Computed values

| Crystal | Space group | System | Functional | Remark | Result |
|---|---|---|---|---|---|
| HfCsBr3 | P63/mmc | - | HSE06 | - | density of states within about 0.2 eV of the Fermi energy 0.331 states/eV per atom |
| Ti2Sc2PSb | I4mm | - | BLYP | doubtful: it includes the strain energy of another functional's geometry | formation energy -0.78 eV atom⁻¹ |
| V2GeO6 | C2/m | collinear AFM, moments changing sign from one (010) plane to the next | PBEsol | - | cell volume per atom 10.1 Å3/atom |
| SbGaO2Se | P4mm | - | MS2 | - | electron effective mass 0.30 m_0 |
| TiSrBaSe4 | P21/m | - | LDA | doubtful: it includes the strain energy of another functional's geometry | formation energy -1.64 eV atom⁻¹ |
| ZnSe2 | Fm-3m | - | r2SCAN | - | unit-cell edge length a 6.354 Å; mass per unit volume 5.782 g/cc; ⟨dNN⟩ 2.751 Å |
| PdPt4Fe5 | Pmmm | P = 12 GPa | r2SCAN | - | magnetic moment 1.77 Bohr magnetons per atom |
| MoTa3N2 | P-3m1 | ordered, space group P-3m1, 25% unlike pairs | PET-OMAD-S (machine-learned potential) | - | formation energy -0.80 eV atom⁻¹ |